Computed values

DFT (PBEsol) gives CuAu-I-type Ga₂AsSb (remark: doubtful: the k-mesh, or the interpolation on it, may be too coarse) a Voigt–Reuss–Hill shear modulus of 32.09 GPa, an aggregate Young's modulus Y (VRH) of 81.31 GPa, a c11 of 100.8 GPa, a c12 of 31.16 GPa, an isotropic Poisson ratio (VRH) of 0.267 and a HV (empirical estimate) of 4.845 GPa.
PET-OMat-S (machine-learned potential) predicts that Y₃Sc₃FeSb₂ (Amm2, no. 38) has a Voigt–Reuss–Hill shear modulus of 33.49 GPa, an aggregate Young's modulus Y (VRH) of 85.14 GPa, an isotropic Poisson ratio (VRH) of 0.271, a polycrystalline longitudinal elastic wave velocity vl of 4.499 km/s, a transverse acoustic velocity vT in polycrystalline form of 2.521 km/s and a ΘD (elastic) of 287.4 K.
PET-OMat-S (machine-learned potential) gives TiPt2NiSi4 (Pm) a Voigt–Reuss–Hill shear modulus of 50.39 GPa and an aggregate Young's modulus Y (VRH) of 136.0 GPa.
MACE-MPA-0 (machine-learned potential) predicts that Ba₂ZrPbO₆ (P4/mmm, no. 123) has a Voigt–Reuss–Hill shear modulus of 64.83 GPa, an aggregate Young's modulus Y (VRH) of 164.6 GPa, a c11 of 223.3 GPa, a c12 of 66.90 GPa, a c13 of 67.65 GPa and a c33 of 220.8 GPa.
SevenNet-0 (machine-learned potential) gives Ba₄ZnCdSn₂ (R3̄m, no. 166) a Voigt–Reuss–Hill shear modulus of 6.47 GPa, an aggregate Young's modulus Y (VRH) of 17.53 GPa, a c11 of 32.13 GPa, a c12 of 15.55 GPa, a c13 of 12.55 GPa and a c33 of 35.40 GPa.
PET-OMat-S (machine-learned potential) predicts that HgInGaS₄ (Aem2, no. 39) has a Voigt–Reuss–Hill shear modulus of 15.78 GPa and an aggregate Young's modulus Y (VRH) of 40.43 GPa.
r2SCAN meta-GGA gives cubic perovskite PbSnO₃ (Pm3̄m, no. 221) a Voigt–Reuss–Hill shear modulus of 92.82 GPa, an aggregate Young's modulus Y (VRH) of 235.8 GPa, a c11 of 305.5 GPa, a c12 of 104.1 GPa and a c44 of 87.93 GPa.
PET-OMat-S (machine-learned potential) predicts that Ti4Ni7Ge6 (Im-3m) has a Voigt–Reuss–Hill shear modulus of 58.10 GPa, an aggregate Young's modulus Y (VRH) of 154.8 GPa, a c11 of 231.4 GPa, a c12 of 114.5 GPa, a c44 of 57.87 GPa and an isotropic Poisson ratio (VRH) of 0.332.
PET-OMAD-S (machine-learned potential) gives CdBe₅S₃Te₃ (P3m1, no. 156) a Voigt–Reuss–Hill shear modulus of 32.21 GPa, an aggregate Young's modulus Y (VRH) of 82.89 GPa, a c11 of 101.3 GPa, a c12 of 36.93 GPa, a c13 of 42.29 GPa and a c33 of 147.2 GPa.
optB88-vdW gives TiS₃ (P2₁/m, no. 11) a Voigt–Reuss–Hill shear modulus of 25.70 GPa, an aggregate Young's modulus Y (VRH) of 65.04 GPa and an isotropic Poisson ratio (VRH) of 0.265.
PET-OMat-S (machine-learned potential) predicts that CdFeO₂ (P4/mmm, no. 123) has a Voigt–Reuss–Hill shear modulus of 33.91 GPa, an aggregate Young's modulus Y (VRH) of 93.79 GPa, a c11 of 182.1 GPa, a c12 of 90.81 GPa, a c13 of 122.6 GPa and a c33 of 167.5 GPa.
PET-MAD-S 1.6 (machine-learned potential) predicts that TaSiC₂ (R3m, no. 160) has a Voigt–Reuss–Hill shear modulus of 105.4 GPa, an aggregate Young's modulus Y (VRH) of 270.3 GPa, a c11 of 366.4 GPa, a c12 of 88.28 GPa, a c13 of 137.8 GPa and a c33 of 411.0 GPa.